DFT results

| Compound | Symmetry | Theory | E_f [eV/atom] |
|---|---|---|---|
| Na2CdSnS4 | I-4 | HSE06 | -0.90 |
| MgZrBi | P4/nmm | r2SCAN | -0.21 |